r2SCAN gives the (332) surface of tetragonal Ta4CoBe (space group I422, no. 97) (spin-unpolarized) a vacuum work function of 4.38 eV.
r2SCAN+rVV10 gives the (023) surface of Sc4AsS2 (space group Cmcm) a vacuum work function of 3.38 eV.